formula & space group & case & theory & remark & result & measured \\
\hline
CdK$_2$Cs$_2$P$_2$ & R-3m, no. 166 & - & r2SCAN meta-GGA & - & m$_h$* (harmonic average over directions) 1.489 m_e & - \\
Ti3MoAl2 & P4/mmm & - & BLYP+SOC & doubtful: it includes the strain energy of another functional's geometry & enthalpy of formation -0.3 eV/atom & - \\
Sn$_3$O$_4$ & Pbam, no. 55 & - & DD-r²SCANH & - & calculated E$_{gap}$ 2.3 eV & Sn3O4 (phase not stated): optical gap 2.62 eV (hydrothermally grown microspheres) \\
Cd$_4$S$_3$Te & Cm, no. 8 & - & HSE06 hybrid DFT & - & calculated lowest direct band-gap energy E$_{dir}$ 1.286 eV & - \\
YHfN2 & R-3m & - & PET-OMat-S (machine-learned potential) & - & elastic stiffness coefficient c$_{44}$ 156.9 GPa; VRH Poisson's ratio 0.210; v$_L$ (polycrystal) 6.454 km s⁻¹; polycrystalline transverse sound velocity 3.908 km s⁻¹; Θ$_D$ (elastic) 547.8 K & - \\
TlRb$_2$PO$_4$ & Imm2, no. 44 & - & DFT (PBEsol) & - & volume 19 Å^3/atom & - \\
MgCuO2 & Cmme & - & r²SCAN+rVV10 & - & volume 9 Å^3/atom & - \\
B2PAs & P-4m2 & -3.6% uniaxial strain along [100] & PET-MAD-S 1.6 (machine-learned potential) & - & volume 12 Å^3/atom & - \\
CuNiLaSi & P6$_3$mc, no. 186 & - & DFT (PBEsol) & - & lowest ω$_{opt}$(Γ) (< 0 if imaginary) 58.19 cm-1; basal-plane resistivity due to electron-phonon scattering at 300 K 27.76 micro-ohm cm; phonon-induced electrical resistivity in the c direction at 300 K 60.45 micro-ohm cm; electron-phonon coupling parameter 0.573; 300 K electron mean free path 4.397 nm & - \\
L10 PdMn & - & +0.5% (001) biaxial strain & HSE06 hybrid DFT & - & calculated E$_{gap}$ 0.0 eV & - \\
Sc2N & P63mc & +3.6% biaxial strain in the (11-20) plane & DFT-LDA & - & mean density of states in a window of roughly ±0.2 eV centred on E$_F$ 0.960 states/eV per atom; ΔE vs. the undeformed cell 26.56 meV/atom; mean in-plane stress (negative in compression) 7.470 GPa & - \\
BaAs$_2$N & C2/m, no. 12 & - & revTPSS & doubtful: it includes the strain energy of another functional's geometry & enthalpy of formation -0.3 eV/atom & - \\
Ca$_4$PCl$_5$ & C2/m, no. 12 & - & r2SCAN meta-GGA & - & enthalpy of formation -2.4 eV/atom & - \\
Hg$_2$Mg$_3$Te$_5$ & R3m, no. 160 & - & r2SCAN meta-GGA & - & average electron effective mass 0.08 m_e & - \\
AuIrY$_2$C & P4/mmm, no. 123 & - & DFT (PBEsol) & without LO-TO splitting & ω$_{max}$(Γ) 869 cm-1 & - \\
MoMgN$_2$ & P6$_3$/mmc, no. 194 & - & r2SCAN meta-GGA & - & calculated E$_{gap}$ 0.8 eV & - \\
GaZnTi & P-6m2, no. 187 & - & DFT-LDA & - & volume 14 Å^3/atom & - \\
GaCo$_2$Sc$_3$ & P4/mmm, no. 123 & uniaxial strain ε = -3.6% along [001] & HSE06 hybrid DFT & - & calculated E$_{gap}$ 0.0 eV & - \\
NiYAs & P-6m2, no. 187 & - & r2SCAN meta-GGA & - & enthalpy of formation -1.2 eV/atom & - \\
Sb2SO6 & C2/c & -1.5% biaxial strain in the (010) plane & BLYP & - & calculated lowest direct band-gap energy E$_{dir}$ 3.429 eV & - \\
Mg$_3$CaH$_4$As$_4$ & P2, no. 3 & - & PBEsol+D3(BJ) & - & volume 17 Å^3/atom & - \\
MoTiSb & I4mm, no. 107 & - & r2SCAN meta-GGA & - & volume 17 Å^3/atom & - \\
Ni3In & Pm-3m & +2% uniaxial strain along [110], other dimensions held & MACE-MPA-0 (machine-learned potential) & without LO-TO splitting & ω$_{max}$(Γ) 223 cm-1 & - \\
Ti2IrSi2 & Immm & - & AM05 & doubtful: the average over energy may be far from the value at the Fermi level itself, and can even change the other way & mean density of states in a window of roughly ±0.4 eV centred on E$_F$ 0.728 states/eV per atom & - \\